Computed values

Task: estimate the DFT (r2SCAN) result for an interstitial O2 molecule in amorphous InGaZnO4 of low density (4.75 g/cm³) (at a site beside a void where it rests at charge 0 as a triplet O2 molecule, with O bonded to no metal, and O bonded to no metal) (remark: a learned potential made the glass; not checked against measurements, and a related check on crystals missed; one site in one model; in a larger cell the conduction band may take its electrons).
Answer: (0/2−) level's depth below the conduction band minimum 0.13 eV and (−/2−) level's depth below the conduction band minimum -0.03 eV